DFT results

monoclinic Nb2Al2C3 (space group C2/m)
functional: r²SCAN
mean bond length between the Al site and its 5 nearest neighbours: 2.149 Å